Calculated properties

crystal & system & theory & remark & co-adsorption energy of the two reactant molecules (negative if bound) [eV] & reaction energy from separated reactants to separated products [eV] & relative energy of the adsorbed product state (separated reactants = 0) [eV] & energy cost of releasing both volatile products from the surface into the gas phase [eV] \\
\hline
single-silanol-terminated (101) surface of α-cristobalite SiO$_{2}$ with a hydroxyl density of 4.9 nm⁻² & etch step (*CH2)Si(CH3)3 + HF(g) + H2O(g) → *CH3 + H2O(g) + SiF(CH3)3(g) (HF breaking the last Si-C back bond, with H2O as the proton's relay), supercell cross-section 1.63 nm² & HSE06-D3(BJ)//r2SCAN+rVV10 & not checked against measurements & -1.36 & -1.14 & -1.93 & 0.79 \\